Calculated properties

We ran r2SCAN on In6As3SbP2 (space group P31m) and found that its calculated VBM–CBM gap is 0.38 eV.
We ran r2SCAN on the (11-20) surface of GaAlBi2 (space group P3m1) (6.7 Å film) and found that its valence band maximum below the vacuum level is 4.72 eV.
We ran PBEsol on Ag3Al(1 0 0) (space group I4/mmm) (6.0 Å slab) and found that its calculated VBM–CBM gap is 0.00 eV.
We ran PBE on Cu4OSe(1 1 0) (space group P-43m) (9.9 Å slab) (remark: doubtful: it includes the strain energy of another functional's geometry) and found that its surface formation energy is 0.24 J/m².